r2SCAN meta-GGA run on bismuth pyrotitanate (Bi2Ti2O7) (Ima2, no. 46) finished: formation energy = -2.4 eV/atom
r2SCAN meta-GGA run on Ta3InC2S2 (P6_3/mmc, no. 194) finished: formation energy = -0.8 eV/atom
r²SCAN+rVV10 run on sodium peroxide (Na2O2) (P-62m, no. 189) finished: formation energy = -1.2 eV/atom; vs expt.: formation enthalpy = -510.9 kJ/mol (298 K)
DFT-LDA run on Yb2Pd6Si (R-3m) finished: formation energy = -0.8 eV/atom
HSE06+D3 run on ordered Cd0.8Zn0.2Te (R3m, no. 160) finished: formation energy = -0.5 eV/atom
r2SCAN meta-GGA run on SrPbSiO5 (C2/c) finished: formation energy = -2.4 eV/atom
r2SCAN meta-GGA run on Cu2MgTiO4 (C2/m) finished: formation energy = -2.2 eV/atom
r2SCAN meta-GGA run on Cs2Th2O5 (C2/m) finished: formation energy = -3.1 eV/atom
r2SCAN meta-GGA run on strontium hexafluorotitanate (SrTiF6) (P4_2/mcm, no. 132) finished: formation energy = -3.9 eV/atom
r²SCAN+rVV10 run on Al16O23 (P1) finished: formation energy = -3.2 eV/atom
r2SCAN meta-GGA run on RbCuTe (Cmcm, no. 63) finished: formation energy = -0.6 eV/atom
r2SCAN meta-GGA run on MgGa3SnP5 (C222_1, no. 20) finished: formation energy = -0.5 eV/atom
r2SCAN meta-GGA run on Er8Co23PdB16 (Fmmm, no. 69) finished: formation energy = -0.4 eV/atom
DFT (PBEsol) run on zinc(II) sulfide (ZnS) (P6_422, no. 181) finished: formation energy = -0.7 eV/atom; vs expt.: ZnS (phase not stated): formation enthalpy = -48.5 kcal/mol, or -1.05 eV/atom (298 K)
r2SCAN meta-GGA run on Sr2CaBN3 (P4/mmm, no. 123) finished: formation energy = -1.1 eV/atom
r2SCAN meta-GGA run on Ba7Sn9O24 (R3m) finished: formation energy = -2.3 eV/atom